Simulation summary

[DFT-PBE] TiBiFe2O6 in R3, rhombohedral: average DOS within approximately ±0.2 eV of the Fermi level = 0.734 states/eV per atom, spin polarisation near the Fermi level = 20.61 %, largest on-site spin moment = 3.528 μB
[DFT-PBEsol] WCrRu2N4 in P3m1 (remark: not the ground state): average DOS within approximately ±0.2 eV of the Fermi level = 0.696 states/eV per atom, spin polarisation near the Fermi level = 19.99 %, largest on-site spin moment = 1.784 μB
[MS2] Li2AuGa in F-43m: average DOS within approximately ±0.2 eV of the Fermi level = 0.289 states/eV per atom, Fermi-surface average of vF = 10.63 10⁵ m/s
[DFT-PBEsol] Hf2ZrC3 in P-3m1, trigonal: average DOS within approximately ±0.2 eV of the Fermi level = 0.145 states/eV per atom
[rev-vdW-DF2] rutile VO2 in P42/mnm, tetragonal, (001) in-plane biaxial strain of -2.4%: average DOS within approximately ±0.2 eV of the Fermi level = 0.557 states/eV per atom, spin polarisation near the Fermi level = 96.65 %, largest on-site spin moment = 1.025 μB
[revTPSS] LiPd in P-6m2, hexagonal: average DOS within approximately ±0.2 eV of the Fermi level = 0.330 states/eV per atom, Fermi-surface average of vF = 7.444 10⁵ m/s
[DFT-r2SCAN] BaTaO3 in Pm-3m, +1% biaxial strain in the (111) plane: average DOS within approximately ±0.2 eV of the Fermi level = 0.237 states/eV per atom, strain energy per atom = 2.449 meV atom⁻¹, average in-plane normal stress (+ tensile, − compressive) = 3.060 GPa
[DFT-PBEsol] TiOCl, sheet: average DOS within approximately ±0.2 eV of the Fermi level = 0.485 states/eV per atom